Calculated properties

GeSi2O6 (C2), Al substituting for Si, 1 in 8 by DFT-PBE => total magnetic moment per cell 1.001 μ_B, largest single-site spin moment (m_max) 0.165 μ_B
ordered Ga0.4Al0.6As(11-20) surface (No. 8), 4.0 Å film by DFT (LDA) => E_vac − E_VBM 5.56 eV
corundum V2O3 (R-3c), (0001) surface, 9.5 Å film by DFT-PBEsol => vacuum work function 3.28 eV; vs observed: V2O3 (R-3c): work function 4.9 eV (photoemission spectroscopy)
ordered In0.5Ga0.25Al0.25As (No. 8) by DFT-PBEsol => ΔHf -0.27 eV/atom
D022 NbPd3(100) surface, 5.9 Å film by DFT-r2SCAN => average DOS within approximately ±0.2 eV of the Fermi level 0.912 states/eV per atom
Ni (Fm-3m), (111) surface, 10.2 Å film by LDA (VWN) => average DOS within approximately ±0.2 eV of the Fermi level 1.881 states/eV per atom, spin polarization P close to the Fermi level -80.94 %, largest single-site spin moment (m_max) 0.683 μ_B
InGa2AlO6 (R3), Si substituting for Ga (site 2 of 2), 1 in 8 by DFT-PBE (remark: doubtful: it includes the strain energy of another functional's geometry) => substitutional energy -0.73 eV
ScAl3N4 (P3m1), (11-20) surface, 6.4 Å film by DFT-r2SCAN => electron affinity (EA) 2.18 eV
BiSb3Te6, neutral tellurium-on-antimony antisite (Te_Sb) (site 1 of 3) in a sheet, 20-atom cell, from the pure elements by DFT (LDA) => energy of formation 0.92 eV
rutile HfO2(001) surface, 9.6 Å film by DFT-PBE => electron affinity (EA) 2.07 eV; vs observed: HfO2 (phase not stated): electron affinity 2.7 eV
ordered Hf1.5Ti1.5CN2 (No. 8), neutral vacancy on the hafnium sublattice (V_Hf) (next to 3 C and 3 N), 36-atom cell, from the pure elements by MACE-MPA-0 (machine-learned potential) => energy of formation 4.74 eV
TiTaAl4 (Imma), Ge substituting for Al (site 2 of 4), 1 in 16 by PET-MAD-S 1.6 (machine-learned potential) => substitutional energy 0.35 eV